Simulation summary

In-Ga-Zn oxide (amorphous, 3:2:1 metal atomic ratio), In atom (bonded to 5 O at 2.05 to 2.22 Å), pristine, quenched model 4
functional: HSE06 on r2SCAN geometries
remark: such values missed their lab check, which had only other elements; a learned potential made the glass
quadrupole coupling C_Q of ¹¹⁵In: 248 MHz